Calculated properties

CrMoCSi (R3m)
functional: DFT-r2SCAN
ΔE_f: -0.01 eV per atom

Au3LiO2 (No. 166)
functional: SevenNet-l3i5 (machine-learned potential)
ΔE_f: -0.47 eV per atom

HfO6Pb2Zr (No. 99)
functional: vdW-DF-C09
ΔE_f: -2.78 eV per atom

S5Se3Sn3Ti (No. 156)
functional: rVV10
ΔE_f: -0.61 eV per atom

BaO2Pd (No. 123)
functional: DFT-PBEsol
ΔE_f: -1.62 eV per atom

LaNSc3 (No. 221)
functional: RPBE
ΔE_f: -0.37 eV per atom

W3TaSe6Te2 (Pmm2)
functional: MACE-MPA-0 (machine-learned potential)
remark: doubtful: it includes the strain energy of another functional's geometry
ΔE_f: -0.47 eV per atom

GeNiPtSi (No. 26)
functional: DFT-PBE
ΔE_f: -0.46 eV per atom

N3NbTaV (No. 187), P-6m2 site ordering, fraction of unlike pairs = 14%
functional: DFT-PBE
ΔE_f: -1.12 eV per atom

HfMo2N4Zr (No. 5)
functional: DFT-PBEsol
ΔE_f: -1.19 eV per atom

Al4InN8Sc3 (No. 166)
functional: PET-MAD-S 1.6+D3(BJ) (machine-learned potential)
ΔE_f: -1.57 eV per atom

AuCs2I6In (No. 123)
functional: DFT (LDA)
remark: doubtful: it includes the strain energy of another functional's geometry
ΔE_f: -1.09 eV per atom

IPSr (No. 107)
functional: DFT-PBEsol
ΔE_f: -0.77 eV per atom

Al5AsP4 (No. 82)
functional: WC
remark: doubtful: it includes the strain energy of another functional's geometry
ΔE_f: -0.57 eV per atom

O5Pb2Sb2 (No. 164)
functional: DFT (LDA)
remark: doubtful: it includes the strain energy of another functional's geometry
ΔE_f: -1.09 eV per atom

O2Si (No. 180)
functional: WC
ΔE_f: -2.78 eV per atom
measured: O2Si (trigonal, P3121): formation enthalpy = -910.86 kJ/mol (298 K)